First-principles data

At the BLYP level, rhombohedral BaSrF2 (R-3m, no. 166) (+3% biaxial strain in the (0001) plane) (remark: without LO-TO splitting) shows a maximum zone-center phonon frequency (no LO-TO splitting) of 271 cm^-1.
According to DFT-HSE06, CdLa2SiO6 (R-3) (remark: without LO-TO splitting) has a maximum zone-center phonon frequency (no LO-TO splitting) of 740 cm^-1.
According to DFT-PBEsol, cubic Be3HgTe4 (P-43m, no. 215) (-1.5% biaxial strain in the (110) plane) (remark: without LO-TO splitting) has a maximum zone-center phonon frequency (no LO-TO splitting) of 492 cm^-1.
According to DFT-HSE06, MgZn3S4 (R3m) (remark: without LO-TO splitting) has a maximum zone-center phonon frequency (no LO-TO splitting) of 392 cm^-1.
At the PET-OMat-S (machine-learned potential) level, hexagonal Ta2Ru3VN6 (P-6m2, no. 187) (remark: without LO-TO splitting) shows a maximum zone-center phonon frequency (no LO-TO splitting) of 638 cm^-1.
According to DFT-PBEsol, cubic TiPH (F-43m, no. 216) (remark: without LO-TO splitting) has a maximum zone-center phonon frequency (no LO-TO splitting) of 409 cm^-1.
According to DFT-r2SCAN, trigonal RbLiSnCl6 (P312, no. 149) (+1.6% biaxial strain in the (0001) plane, other dimensions held) (remark: without LO-TO splitting) has a maximum zone-center phonon frequency (no LO-TO splitting) of 313 cm^-1.
At the optB88-vdW level, rhombohedral Hf2PS2 (R-3m, no. 166) (remark: without LO-TO splitting) shows a maximum zone-center phonon frequency (no LO-TO splitting) of 382 cm^-1.